H-covered diamond(111) at 1 monolayer (H : top C = 1:1), etch step (*C)2CH2 → the surface without it + CH2(g) (CH2 leaving; once the site has reacted with 1 H2), 0.88 nm² cell | r2SCAN+rVV10 | C-C distance at the transition state (a bond that the reaction breaks, shorter of two) 2.51 Å | C-C distance at the transition state (a bond that the reaction breaks, longer of two) 2.86 Å | lower bound on the transition state's imaginary frequency 208 cm-1